Calculated properties

r²SCAN+rVV10 gives a 2D form of Bi$_{5}$SbS$_{2}$Te$_{7}$ in Cm, #8 (2L) a calculated smallest direct gap of 0.935 eV.